Calculated properties

With HSE06 hybrid DFT, we obtain for ruthenium replacing zirconium (RuZr) in m-ZrO2 (charge -1, spin 1/2, about C1 symmetry, nucleus: Zr with 7 O at 2.05 to 2.29 Å, 3.33 Å from the atom with the most spin) (remark: hardly checked against measurements for such a metal; the isotropic part is numerically unsure by about 3 MHz; the isotropic part lacks core polarization) a principal ⁹¹Zr hyperfine value (smallest in size) of -7.23 MHz, a principal ⁹¹Zr hyperfine value (middle in size) of -7.43 MHz and a principal ⁹¹Zr hyperfine value (largest in size) of -9.45 MHz. Calculations on C on O's site next to W on Hf's site in HfZrO4 (Pc) (polar orthorhombic phase, Hf and Zr in alternate (001) planes, charge -1, spin 1/2, on the O site with 1 Hf and 2 Zr at a mean 2.11 Å, about C1 symmetry, nucleus: Zr with 7 O at 2.04 to 2.24 Å, 3.41 Å from the atom with the most spin) with HSE06 hybrid DFT (remark: hardly checked against measurements for such a metal; the isotropic part is numerically unsure by about 3 MHz; the isotropic part lacks core polarization) yield a principal ⁹¹Zr hyperfine value (smallest in size) of -12.2 MHz, a principal ⁹¹Zr hyperfine value (middle in size) of -13.7 MHz and a principal ⁹¹Zr hyperfine value (largest in size) of -14.4 MHz.